Calculated properties

Sc$_2$Ir$_5$P$_2$ (P4/mmm, no. 123), neutral vacancy on the Ir sublattice (V$_{\mathrm{Ir}}$) (12-fold site), 36-atom simulation cell; HSE06; density of states N(E) averaged over approximately E$_F$ ± 0.4 eV: 0.263 states/eV per atom
Y3ZnGa3Ge2 (P31m), neutral O interstitial, 27-atom cell; AM05; density of states N(E) averaged over approximately E$_F$ ± 0.4 eV: 0.380 states/eV per atom
V6IrGe (Pm-3); HSE06; density of states N(E) averaged over approximately E$_F$ ± 0.4 eV: 0.655 states/eV per atom
Mg$_3$AgIn$_{12}$ (P4/mmm, no. 123), Ga on the In site (Ga$_{\mathrm{In}}$) (site 2 of 5), 8.33% Ga-doped; WC; density of states N(E) averaged over approximately E$_F$ ± 0.4 eV: 0.397 states/eV per atom
IrRh$_2$S$_8$ (P$\bar{1}$, no. 2); PBEsol; density of states N(E) averaged over approximately E$_F$ ± 0.4 eV: 0.393 states/eV per atom; mixing energy relative to Ir$_3$S$_8$ and Rh$_3$S$_8$ in the R$\bar{3}$ structure: 1.790 meV per atom
alpha-MoB$_2$, N on the B site (N$_{\mathrm{B}}$), 12.5% N-doped; LDA; density of states N(E) averaged over approximately E$_F$ ± 0.4 eV: 0.342 states/eV per atom
TaWSSe3 (P3m1); r²SCAN+rVV10; density of states N(E) averaged over approximately E$_F$ ± 0.4 eV: 0.340 states/eV per atom
Sc3Pd2NiSn3 (P-62m); HSE06; density of states N(E) averaged over approximately E$_F$ ± 0.4 eV: 0.255 states/eV per atom
Zr$_2$WTi$_2$C$_5$ (R3m, no. 160), P on the C site (P$_{\mathrm{C}}$) (next to 3 Ti and 3 W), site fraction 1/20; HSE06; density of states N(E) averaged over approximately E$_F$ ± 0.4 eV: 0.144 states/eV per atom
Ni9Ga3BC2 (P-3m1); r²SCAN+rVV10; density of states N(E) averaged over approximately E$_F$ ± 0.4 eV: 0.511 states/eV per atom
Ti2Ni-type Hf$_2$Rh; vdW-DF-cx; density of states N(E) averaged over approximately E$_F$ ± 0.4 eV: 0.915 states/eV per atom
orthorhombic TiNiSi (Pnma, no. 62), neutral vacancy on the Si sublattice (V$_{\mathrm{Si}}$), 24-atom simulation cell; r²SCAN+rVV10; density of states N(E) averaged over approximately E$_F$ ± 0.4 eV: 0.624 states/eV per atom
Nb$_5$S$_2$ (P$\bar{1}$, no. 2), neutral S self-interstitial (S$_{\mathrm{i}}$), 28-atom simulation cell; WC; density of states N(E) averaged over approximately E$_F$ ± 0.4 eV: 0.699 states/eV per atom
YCu$_2$Zn$_3$ (P6/mmm, no. 191), Ti on the Y site (Ti$_{\mathrm{Y}}$), site fraction 1/6; vdW-DF2; density of states N(E) averaged over approximately E$_F$ ± 0.4 eV: 0.475 states/eV per atom
Mg$_4$La$_2$RhAg (Amm2, no. 38), neutral vacancy on the Mg sublattice (V$_{\mathrm{Mg}}$) (next to 2 Ag, 5 La, 4 Mg and 1 Rh), 32-atom simulation cell; HISS; density of states N(E) averaged over approximately E$_F$ ± 0.4 eV: 0.523 states/eV per atom
Sr$_2$NiPt$_5$Ga$_8$ (I4/mmm, no. 139), dopants close together; HISS (remark: doubtful); density of states N(E) averaged over approximately E$_F$ ± 0.4 eV: 0.309 states/eV per atom
Ca$_2$Ir$_2$InSn$_3$ (Cm, no. 8), neutral vacancy on the Ca sublattice (V$_{\mathrm{Ca}}$) (next to 3 In, 3 Ir and 7 Sn), 32-atom simulation cell; HSE06; density of states N(E) averaged over approximately E$_F$ ± 0.4 eV: 0.357 states/eV per atom
Y$_2$Ga$_2$Se (R$\bar{3}$m, no. 166), Te on the Se site (Te$_{\mathrm{Se}}$), site fraction 1/7; r²SCAN; density of states N(E) averaged over approximately E$_F$ ± 0.4 eV: 0.219 states/eV per atom
ordered Sn$_{0.5}$Si$_3$Ge$_{1.5}$C$_2$ (Cm, no. 8), neutral vacancy on the C sublattice (V$_{\mathrm{C}}$) (site 2 of 4), 42-atom simulation cell; SCAN+rVV10; density of states N(E) averaged over approximately E$_F$ ± 0.4 eV: 0.167 states/eV per atom
LaYBiTe (R3m, no. 160), neutral vacancy on the Y sublattice (V$_{\mathrm{Y}}$), 52-atom simulation cell; HSE06; density of states N(E) averaged over approximately E$_F$ ± 0.4 eV: 0.324 states/eV per atom
NbSe$_2$ (P6$_3$/mmc, no. 194), Pt on the Nb site (Pt$_{\mathrm{Nb}}$) (site 2 of 2), site fraction 1/16; rev-vdW-DF2 (remark: doubtful: the cells may differ in a second way, such as a distortion that only some of them made, so their differences needn't come from the stated change); density of states N(E) averaged over approximately E$_F$ ± 0.4 eV: 0.524 states/eV per atom
La$_2$NiGa$_8$ (Cmmm, no. 65); HSE06; density of states N(E) averaged over approximately E$_F$ ± 0.4 eV: 0.328 states/eV per atom
Co$_4$GaSe$_8$ (I$\bar{4}$m2, no. 119); r²SCAN+rVV10; density of states N(E) averaged over approximately E$_F$ ± 0.4 eV: 0.512 states/eV per atom
Ta4MoRuC2N4 (Cm); EV93; density of states N(E) averaged over approximately E$_F$ ± 0.4 eV: 0.426 states/eV per atom